Simulation summary

| Formula | System | Method | Remark | Weakening of adsorption relative to the clean surface (positive if weaker) [eV] |
|---|---|---|---|---|
| (CH3)2NNH2 adsorbed on the (0001) face of ruthenium with an existing adlayer of 1.9 EtCp/nm² | 1.59 nm² of surface per periodic cell | r2SCAN+rVV10//rev-vdW-DF2 | the same calculation in rev-vdW-DF2 missed its lab check on clean surfaces; the clean surface's cell may differ in width | 0.75 |
| MoO2Cl2* on Zn-precovered Mo(110), 14.3 Zn nm⁻² | 1.12 nm² of surface per periodic cell | optB88-vdW//rev-vdW-DF2 | the same calculation in rev-vdW-DF2 missed its lab check on clean surfaces; it may split as it lands | 3.55 |